First-principles data

We ran DFT-PBEsol on In$_2$Mg (C2/m, no. 12) and found that its ⟨d$_{NN}$⟩ (Mg site, 12-fold coordination) is 3.210 angstrom.